Simulation summary

Hg3ZnS4 (space group P-43m), neutral v_Hg defect, 32 atoms/cell / r²SCAN+SOC / calculated widest gap near the Fermi level 0.641 eV / calculated gap between filled and empty levels 0.000 eV
TiNiAl2 (space group P4/mmm), (110) slab, 6.0 Å slab / PBEsol / calculated band gap 0.00 eV
Sc2Cr2CSi2 (space group C2/m), (010) slab, 8.6 Å slab / LDA / work function 3.81 eV
Fe2Pd3Pt3 (space group Fmmm) / HSE06 (remark: not the ground state) / magnetic moment 1.23 μB/atom